Computed values

* free-standing rutile (P42/mnm) TiO2(110) slab with 6 cation layers, 2×1 cell, bare, doped with 2 N for O and 1 O vacancy per 38 Å² cell, dopants in the outermost cation layer: r2SCAN+rVV10 (remark: this method missed its lab check) ΔE_seg referenced to the centre of the slab (negative favours segregation) -0.483 eV per N